First-principles data

Q: What does HSE06 on r²SCAN geometries give for an O atom (neighbours Zn at 1.90 Å (which has 3 O), Ga at 1.96 Å (5 O), In at 2.23 Å (5 O), In at 2.49 Å (5 O); 3.26 Å from the defect) at an O vacancy (charge +2; the missing O was bonded to 1 Ga and 2 Zn; nearest metals Zn at 2.1 Å, Zn at 3.1 Å, Zn at 3.3 Å, Zn at 3.4 Å and In at 3.4 Å) in a-InGaZnO<sub>4</sub> at a low density of 5.24 g/cm³ (remark: such values missed their lab check; a learned potential made the glass; includes a lasting rearrangement of the glass)?
A: The electric quadrupole coupling constant C_Q of the O-17 nucleus is 1.95 MHz and the asymmetry parameter of the nuclear quadrupole interaction is 0.41.

Q: What does CCSD(T)//ωB97X-D3(BJ) give for the gas-phase dissociative ionization e⁻ + HfEt → Hf⁺ + C2H5 + 2 e⁻ (remark: not checked against measurements; an atom's spin-orbit lowering may be too small)?
A: The thermochemical threshold at 0 K is 9.18 eV.

Task: estimate the r²SCAN + defect scattering theory result for an interstitial F atom (F<sub>i</sub>) in hexagonal Ru [P6<sub>3</sub>/mmc].
Answer: average residual resistivity per at.% over crystal directions, dilute limit 7.92 μΩ cm per at.%, a-axis residual resistivity per atomic percent in the dilute limit 8.79 μΩ cm per at.% and c-axis residual resistivity per atomic percent in the dilute limit 6.18 μΩ cm per at.%

Task: estimate the RPBE ΔSCF on r²SCAN+rVV10 geometries result for a surface Mo atom (bonded to 10 Mo, and to N and C of the adsorbate; 0.1 Å above the adsorbate-free surface's top heavy atom) beside intact adsorbed 1,2,4-triazole on uncovered (110) face of molybdenum (adsorbate coverage of 0.89 per nm²) (remark: its lab check passed, but had no case like this).
Answer: binding energy of the Mo 3d5/2 photoemission line (zero at the Fermi level, calibrated using one measured line) 227.93 eV and ΔE<sub>B</sub>(Mo 3d5/2) relative to the substrate line 0.03 eV

Task: estimate the r²SCAN+rVV10 result for α-cristobalite SiO2(101) with 4.9 single silanols per nm², after adsorbing 3.7 HF per nm² (1.63 nm² cell) (remark: from a provisional projection).
Answer: mean H-O ICOHP for added H bonded to 1 O -9.25 eV and mean H-O bond order (ICOBI) for added H bonded to 1 O 0.75

Q: What does harmonic transition-state theory on rev-vdW-DF2 give for the dissociation of adsorbed AlHF into adsorbed AlF and H on Rh(111) (remark: this method missed its lab check on barriers)?
A: The log10 k<sub>b</sub> (s⁻¹ per site, unit coverages) at 300 °C is 12.5.

Q: What does CCSD(T)//ωB97X-D3(BJ) give for the NH2⁻ + RuF2 fragmentation channel in DEA to gaseous RuF2(NH2) (remark: not checked against measurements; a ground state's spin is unsure)?
A: The thermochemical threshold at 0 K is 1.34 eV.

Q: What does RPBE//rev-vdW-DF2 give for Al(C<sub>2</sub>H<sub>5</sub>)Cl<sub>2</sub> adsorbed on the Al-terminated Al<sub>3</sub>Ta(110) surface (remark: the same calculation in rev-vdW-DF2 missed its lab check)?
A: The surface binding energy of the adsorbate, E<sub>b</sub> (negative if bound) is -1.08 eV and the formation energy taking Al(s), CH<sub>4</sub>(g), HCl(g) and H<sub>2</sub>(g) as the reference states is -1.57 eV.

Task: estimate the PBE0-D3(BJ)//ωB97X-D3(BJ) result for the gas-phase dissociative electron attachment e⁻ + Se(SH)2 → Se(SH)⁻ + SH (remark: not checked against measurements).
Answer: thermochemical threshold at 0 K 0.33 eV

Q: What does r²SCAN ΔSCF on r²SCAN+rVV10 geometries give for a Cl atom (in Cl2MoO2; bonded to Mo) of reacted MoO2Cl2 (split into ClMoO2 (on Ga and N) and Cl (on Ga)) on bare GaN (10-10) substrate (adsorbate coverage of 1.01 per nm²) (remark: its lab check passed, but had no case like this; other products may be lower; less sure, as electrons probably drifted into a level that the hole pulls down)?
A: The chlorine 2p3/2 ionisation energy referred to the adsorbate-free surface's vacuum level after calibration against a single measured line is 204.10 eV.

Task: estimate the transition-state theory with Eckart tunneling on ωB97M-V//ωB97X-D3(BJ) result for the gas-phase oxidative addition NiCl2 + H2O → NiH(OH)Cl2 (remark: this method missed its lab check on rates; needs a change of spin, so may be far slower; may be far slower at low pressure; a path in another spin may be far faster).
Answer: log10 of the high-pressure rate constant k<sub>∞</sub> (cm³ molecule⁻¹ s⁻¹) on the triplet potential energy surface at T = 100 °C -55.4, log10 of the high-pressure rate constant k<sub>∞</sub> (cm³ molecule⁻¹ s⁻¹) on the triplet potential energy surface at T = 200 °C -46.0, log10 of the high-pressure rate constant k<sub>∞</sub> (cm³ molecule⁻¹ s⁻¹) on the triplet potential energy surface at T = 300 °C -39.9 and log10 of the high-pressure rate constant k<sub>∞</sub> (cm³ molecule⁻¹ s⁻¹) on the triplet potential energy surface at T = 400 °C -35.5

Task: estimate the rev-vdW-DF2//r²SCAN+rVV10 result for the etch step (*Si)2SiCl2 → the surface without it + SiCl2(g) (SiCl2 leaving; once the site has reacted with 1 HCl) on Si(111) covered by 1 ML H (one per top Si atom) (cell area 1.15 nm²) (remark: r2SCAN+rVV10 missed its lab check on barriers; the saddle may be that of another motion).
Answer: activation energy 2.34 eV, transition-state energy relative to the adsorbed products 0.12 eV and overall activation barrier including product desorption (maximum energy increase from any state to a subsequent one) 2.69 eV

Task: estimate the r²SCAN+rVV10 result for the reaction Si-O + H2O → Si-OH + H-O of one molecule with one Si-O bond in amorphous SiOₓ with x = 1.75 (modelled as Si40O70) (at one 1.63 Å bond picked as typical, with the attacked Si bonded to 4 O, and the leaving O to 2 Si at an angle of 139° to the bond, in the product) (remark: the glass is a bond-switching model; other bonds change too).
Answer: Bader atomic charge Q of the attacked silicon centre 3.26 e, Bader charge q(O) of the leaving atom -1.43 e, atoms-in-molecules (AIM) net charge of the molecule's oxygen -1.52 e and Bader charge q(H) of the transferred atom 0.64 e

Task: estimate the r²SCAN+rVV10 result for Mg-doped wurtzite ZnO with Mg on 25% of cation sites, confined to alternate (0001) planes (no applied stress or strain, modeled with a Zn<sub>36</sub>Mg<sub>12</sub>O<sub>48</sub> cell).
Answer: ECN(Zn) 4.0, average length of bonds to Zn 1.970 Å, ECN(Mg) 4.0, average length of bonds to Mg 1.960 Å, ECN(O) 4.0 and average length of bonds to O 1.967 Å

Q: What does a collision-limit estimate on CCSD(T)//PBE0-D3(BJ) with Lindemann falloff give for the gas-phase reaction SiI3OCH(CH2N(CH3)2)(CH3) → SiI3OCH(CH2NCH3)(CH3) + CH3 (remark: not checked against measurements; a species has a lower, rearranged form)?
A: The log10 of the upper limit to the rate constant in s⁻¹ at 300 °C in 100 Pa of N<sub>2</sub> is -9.0.

Q: What does HSE06 on r²SCAN+rVV10 geometries give for a free-standing HfO<sub>2</sub> slab (parent phase: monoclinic P21/c, orientation: (001), cation layers: 5) (clean slab) (remark: this method missed its lab check; the k-mesh can miss a band edge)?
A: The ionisation energy from the bulk band edge (mean of both faces) is 8.50 eV.